DFT results

With vdW-DF2, we obtain for N2H4 adsorbed on bare TiN(111), ending in Ti (coverage 1.08 per nm², intact) (remark: at best metastable, as a reacted form is lower in r2SCAN+rVV10) a shortest N-Ti bond length between adsorbate and surface of 2.31 Å.